{"compound": "ZrYN2", "space_group": "No. 123", "method": "r2SCAN+rVV10", "atomic volume [Å3/atom]": 13}
{"compound": "Sr2TaNbN2O4", "space_group": "I4", "method": "MACE-MPA-0 (machine-learned potential)", "atomic volume [Å3/atom]": 14}
{"compound": "InRu4Zr5", "space_group": "No. 123", "method": "DFT (r2SCAN)", "atomic volume [Å3/atom]": 18}
{"compound": "VLuNO", "space_group": "No. 123", "method": "DFT (PBEsol)", "atomic volume [Å3/atom]": 11}